{"compound": "monoclinic AgVOF₄", "space_group": "P2₁/c, monoclinic", "system": "holes in the valence band", "method": "r²SCAN + SOC", "remark": "The holes are so heavy that they may hop rather than move in bands, which the calculation assumes", "Seebeck coefficient at 300 K and a carrier concentration of 1e+18 cm⁻³ [μV K⁻¹]": 744, "Seebeck coefficient at 300 K and a carrier concentration of 1e+19 cm⁻³ [μV K⁻¹]": 546, "Seebeck coefficient at 300 K and a carrier concentration of 1e+20 cm⁻³ [μV K⁻¹]": 347, "Seebeck coefficient at 300 K and a carrier concentration of 1e+21 cm⁻³ [μV K⁻¹]": 147}
{"compound": "tetragonal BaMgAsF", "space_group": "P4/nmm, tetragonal", "system": "free carriers (electrons)", "method": "HSE06 + SOC", "Seebeck coefficient at 300 K and a carrier concentration of 1e+18 cm⁻³ [μV K⁻¹]": -397, "Seebeck coefficient at 300 K and a carrier concentration of 1e+19 cm⁻³ [μV K⁻¹]": -208, "Seebeck coefficient at 300 K and a carrier concentration of 1e+20 cm⁻³ [μV K⁻¹]": -70}
{"compound": "monoclinic Ca₂Hf₃O₈", "space_group": "C2/m, monoclinic", "system": "free carriers (electrons)", "method": "r²SCAN + SOC", "Seebeck coefficient at 300 K and a carrier concentration of 1e+18 cm⁻³ [μV K⁻¹]": -510, "Seebeck coefficient at 300 K and a carrier concentration of 1e+19 cm⁻³ [μV K⁻¹]": -314, "Seebeck coefficient at 300 K and a carrier concentration of 1e+20 cm⁻³ [μV K⁻¹]": -138, "Seebeck coefficient at 300 K and a carrier concentration of 1e+21 cm⁻³ [μV K⁻¹]": -53}
{"compound": "Zn₂SiO₄-II", "system": "free carriers (electrons)", "method": "HSE06 + SOC", "Seebeck coefficient at 300 K and a carrier concentration of 1e+18 cm⁻³ [μV K⁻¹]": -364, "Seebeck coefficient at 300 K and a carrier concentration of 1e+19 cm⁻³ [μV K⁻¹]": -178, "Seebeck coefficient at 300 K and a carrier concentration of 1e+20 cm⁻³ [μV K⁻¹]": -51}
{"compound": "Ag2TiO3", "space_group": "C2/c", "system": "holes", "method": "r²SCAN + SOC", "remark": "The holes are so heavy that they may hop rather than move in bands, which the calculation assumes", "Seebeck coefficient at 300 K and a carrier concentration of 1e+18 cm⁻³ [μV K⁻¹]": 705, "Seebeck coefficient at 300 K and a carrier concentration of 1e+19 cm⁻³ [μV K⁻¹]": 507, "Seebeck coefficient at 300 K and a carrier concentration of 1e+20 cm⁻³ [μV K⁻¹]": 312, "Seebeck coefficient at 300 K and a carrier concentration of 1e+21 cm⁻³ [μV K⁻¹]": 143}
{"compound": "BN", "space_group": "F-43m", "system": "electrons", "method": "r²SCAN + SOC", "Seebeck coefficient at 300 K and a carrier concentration of 1e+18 cm⁻³ [μV K⁻¹]": -477, "Seebeck coefficient at 300 K and a carrier concentration of 1e+19 cm⁻³ [μV K⁻¹]": -282, "Seebeck coefficient at 300 K and a carrier concentration of 1e+20 cm⁻³ [μV K⁻¹]": -111, "Seebeck coefficient at 300 K and a carrier concentration of 1e+21 cm⁻³ [μV K⁻¹]": -27}
{"compound": "orthorhombic Cd₄OS₃", "space_group": "Pmn2₁, orthorhombic", "system": "free carriers (electrons)", "method": "HSE06 + SOC", "Seebeck coefficient at 300 K and a carrier concentration of 1e+18 cm⁻³ [μV K⁻¹]": -267, "Seebeck coefficient at 300 K and a carrier concentration of 1e+19 cm⁻³ [μV K⁻¹]": -102, "Seebeck coefficient at 300 K and a carrier concentration of 1e+20 cm⁻³ [μV K⁻¹]": -27}
{"compound": "orthorhombic RhPO₄", "space_group": "Imma, orthorhombic", "system": "holes in the valence band", "method": "r²SCAN + SOC", "remark": "The undoped crystal's own electrons and holes change the coefficient by 10 μV/K or more up to 10¹⁸ per cm³ at 900 K, and the second set's often at heavier doping and lower temperature too. Those values hang on the gap, and on giving electrons and holes the same relaxation time. r2SCAN usually makes a gap too narrow. HSE06 gives these bands a gap of 3.14 eV", "Seebeck coefficient at 300 K and a carrier concentration of 1e+18 cm⁻³ [μV K⁻¹]": 671, "Seebeck coefficient at 300 K and a carrier concentration of 1e+19 cm⁻³ [μV K⁻¹]": 473, "Seebeck coefficient at 300 K and a carrier concentration of 1e+20 cm⁻³ [μV K⁻¹]": 276, "Seebeck coefficient at 300 K and a carrier concentration of 1e+21 cm⁻³ [μV K⁻¹]": 94}
{"compound": "rock-salt ErSb", "space_group": "Fm-3m", "system": "holes", "method": "r²SCAN + SOC", "remark": "The undoped crystal's own electrons and holes change the coefficient by 10 μV/K or more up to 10²¹ per cm³ at 300 K, up to 10²¹ at 600 K and up to 10²¹ at 900 K, and the second set's often at heavier doping and lower temperature too. Those values, of which some even have their sign reversed, hang on the overlap, and on giving electrons and holes the same relaxation time. r2SCAN can close a real gap. In the DFT code and without spin-orbit coupling, HSE06 gives these bands no gap", "Seebeck coefficient at 300 K and a carrier concentration of 1e+18 cm⁻³ [μV K⁻¹]": -7, "Seebeck coefficient at 300 K and a carrier concentration of 1e+19 cm⁻³ [μV K⁻¹]": -7, "Seebeck coefficient at 300 K and a carrier concentration of 1e+20 cm⁻³ [μV K⁻¹]": -6, "Seebeck coefficient at 300 K and a carrier concentration of 1e+21 cm⁻³ [μV K⁻¹]": 2}
{"compound": "triclinic MgSb₂F₁₂", "space_group": "P-1, triclinic", "system": "holes in the valence band", "method": "r²SCAN + SOC", "remark": "The holes are so heavy that they may hop rather than move in bands, which the calculation assumes", "Seebeck coefficient at 300 K and a carrier concentration of 1e+18 cm⁻³ [μV K⁻¹]": 815, "Seebeck coefficient at 300 K and a carrier concentration of 1e+19 cm⁻³ [μV K⁻¹]": 616, "Seebeck coefficient at 300 K and a carrier concentration of 1e+20 cm⁻³ [μV K⁻¹]": 419, "Seebeck coefficient at 300 K and a carrier concentration of 1e+21 cm⁻³ [μV K⁻¹]": 226}
{"compound": "triclinic C₆H₄BaN₂O₅", "space_group": "P-1, triclinic", "system": "free carriers (electrons)", "method": "r²SCAN + SOC", "remark": "The electrons are so heavy that they may hop rather than move in bands, which the calculation assumes", "Seebeck coefficient at 300 K and a carrier concentration of 1e+18 cm⁻³ [μV K⁻¹]": -713, "Seebeck coefficient at 300 K and a carrier concentration of 1e+19 cm⁻³ [μV K⁻¹]": -515, "Seebeck coefficient at 300 K and a carrier concentration of 1e+20 cm⁻³ [μV K⁻¹]": -317, "Seebeck coefficient at 300 K and a carrier concentration of 1e+21 cm⁻³ [μV K⁻¹]": -124}
{"compound": "kawazulite (Bi₂Te₂Se)", "system": "free carriers (electrons)", "method": "r²SCAN + SOC", "remark": "The undoped crystal's own electrons and holes change the coefficient by 10 μV/K or more up to 10¹⁸ per cm³ at 300 K, up to 10¹⁹ at 600 K and up to 10²⁰ at 900 K, and the second set's often at heavier doping and lower temperature too. Those values hang on the gap, and on giving electrons and holes the same relaxation time. r2SCAN usually makes a gap too narrow. HSE06 gives these bands a gap of 0.27 eV", "Seebeck coefficient at 300 K and a carrier concentration of 1e+18 cm⁻³ [μV K⁻¹]": -319, "Seebeck coefficient at 300 K and a carrier concentration of 1e+19 cm⁻³ [μV K⁻¹]": -165, "Seebeck coefficient at 300 K and a carrier concentration of 1e+20 cm⁻³ [μV K⁻¹]": -53}